Q: What does vdW-DF3-opt1 give for Y8PtP3Te4 in R-3m?
A: The density of states within about 0.4 eV of the Fermi level is 0.524 states/eV per atom.

Task: estimate the PBEsol result for Ca substituting for Ba in BaCuAs in P213 (1 in 16).
Answer: substitution energy 0.27 eV

Task: estimate the PBEsol+D3(BJ) result for a (100) slab of BaZnO2 in Pnma (14.9 Å thick film) (remark: doubtful: it includes the strain energy of another functional's geometry).
Answer: surface energy 1.57 J/m²

Task: estimate the r2SCAN-L result for the neutral Ta vacancy in TaPO5 in P4/nmm (28 atoms per supercell).
Answer: net spin moment of the cell 5 μB

Q: What does HSE06 give for neutral F in an interstitial position in NaLaHf2O6 in Imm2 (30 atoms per supercell)?
A: The calculated widest gap near the Fermi level is 2.950 eV, the calculated gap between filled and empty levels is 2.724 eV, the net spin moment of the cell is 1 μB and the largest spin moment on one atom is 0.533 μB.

Q: What does r2SCAN give for a two-dimensional (2D) nanosheet of FeNiSe4 in C2/m (layer count 1)?
A: The density of states within about 0.2 eV of the Fermi level is 0.343 states/eV per atom, the spin polarisation near the Fermi level is -59.04 % and the largest spin moment on one atom is 1.981 μB.

Task: estimate the r2SCAN result for Ni7GaP2 in I4/mmm.
Answer: density of states within about 0.4 eV of the Fermi level 0.510 states/eV per atom

Task: estimate the rev-vdW-DF2 result for a neutral Sr vacancy in SrRuCoAs2 in I-4m2 (25-atom cell).
Answer: density of states within about 0.4 eV of the Fermi level 0.416 states/eV per atom

Q: What does r2SCAN+SOC give for a (11-20) slab of La3GeS2 in P-3m1 (6.4 Å thick film)?
A: The density of states within about 0.2 eV of the Fermi level is 0.698 states/eV per atom.

Task: estimate the HSE06 result for a (11-20)-oriented film of Sr2BiI (around 10 Å in thickness, indices relative to the ordered structure's axes, outermost Bi exchanged for P).
Answer: electron affinity 1.99 eV

Task: estimate the PBEsol result for a (001)-oriented film of CoNi (approximately 8 Å in thickness, {10-11}-oriented in the parent hexagonal frame, manganese in place of the outermost cobalt).
Answer: work function 4.97 eV

Q: What does r2SCAN+rVV10 give for I substituting for S (next to 2 Pd and 1 S) in PtPdS4 in P21/c (3.12% I)?
A: The net spin moment of the cell is 1 μB and the largest spin moment on one atom is 0.413 μB.

Task: estimate the PET-OMAD-S (machine-learned potential) result for Cd on the Zn site in Mg5Zn in Pmmm (substitution level 1/12).
Answer: substitution energy -0.03 eV

Task: estimate the r2SCAN result for the neutral Si vacancy (site 5 of 8) in SnGe2Si4 in R3m (42 atoms per supercell).
Answer: largest shift of a host atom 2.049 Å

Task: estimate the AM05 result for Bi on the Mg site in Li2MgBr4 in Cmmm (substitution level 1/8).
Answer: net spin moment of the cell 1 μB

Task: estimate the HSE06 result for neutral Cu in an interstitial position in TaWSSe3 in P-3m1 (36 atoms per supercell).
Answer: density of states within about 0.4 eV of the Fermi level 0.302 states/eV per atom

Q: What does MS0 give for Cd substituting for Au (6-fold site) in YPdAu4 in R3m (25% Cd)?
A: The density of states within about 0.4 eV of the Fermi level is 0.397 states/eV per atom.

Task: estimate the vdW-DF-cx result for Rh on the Co site in AgCoF4 in P2/m (substitution level 1/4) (remark: doubtful: it includes the strain energy of another functional's geometry).
Answer: substitution energy 0.72 eV

Q: What does HSE06 give for Zr on the U site in USbTe in P4/nmm (substitution level 1/8)?
A: The net spin moment of the cell is 20.47 μB and the largest spin moment on one atom is 2.777 μB.

Task: estimate the r2SCAN result for HfTiZnN in Cmcm.
Answer: elastic Debye temperature 485.6 K

Task: estimate the PBEsol result for Ta4CoRu7Al4 in P-43m.
Answer: density of states within about 0.4 eV of the Fermi level 0.210 states/eV per atom, spin polarisation near the Fermi level 14.87 %, largest spin moment on one atom 0.844 μB and energy of mixing from TaCo2Al and TaRu2Al in the Fm-3m structure 18.47 meV/atom

Task: estimate the HSE06 result for the neutral O vacancy (site 1 of 2) in NiCr2TiO6 in R3 (40-site supercell, all Δμ = 0 relative to the elemental phases) (remark: doubtful: it includes the strain energy of another functional's geometry).
Answer: formation energy 5.53 eV

Task: estimate the r2SCAN result for a (110) slab of VCo8 in I4/mmm (10.4 Å thick film) (remark: doubtful).
Answer: work function 4.28 eV

Task: estimate the r2SCAN+rVV10 result for the (110) surface of HfTiCu in P4/nmm (8.6 Å film).
Answer: density of states within about 0.2 eV of the Fermi level 1.135 states/eV per atom

Q: What does r2SCAN give for NaZr2VF11 in C2/m?
A: The largest spin moment on one atom is 2.400 μB.

Q: What does HSE06 give for the (110) surface of La5Ag4Al in P4/mmm (10.6 Å film)?
A: The density of states within about 0.2 eV of the Fermi level is 0.762 states/eV per atom.

Task: estimate the r2SCAN+D3(BJ)-ATM result for the (110) surface of KVCl6 in F-43m (6.8 Å film).
Answer: electron affinity 6.38 eV

Q: What does PBEsol give for a (11-20) slab of CoPt3 in R-3m (6.8 Å thick film)?
A: The surface energy is 2.38 J/m².

Q: What does r2SCAN+D4 give for As on the S site (site 1 of 3) in hexagonal Ga2S3 in P6_1 (substitution level 1/18) (remark: doubtful: it includes the strain energy of another functional's geometry)?
A: The substitution energy is 2.06 eV.

Q: What does r2SCAN give for the neutral C vacancy (site 1 of 2) in Zr8In2C3N3 in P-3m1 (48-site supercell, all Δμ = 0 relative to the elemental phases)?
A: The formation energy is 2.12 eV.

Task: estimate the SOGGA result for the (10-10) surface of SrThCl6 in R-3 (9.8 Å film).
Answer: ionization potential 6.64 eV

Task: estimate the PBEsol result for the neutral Ti vacancy in TiFe2Ir in F-43m (32 atoms per supercell).
Answer: density of states within about 0.4 eV of the Fermi level 0.687 states/eV per atom, spin polarisation near the Fermi level -9.53 %, net spin moment of the cell 39.55 μB and largest spin moment on one atom 2.803 μB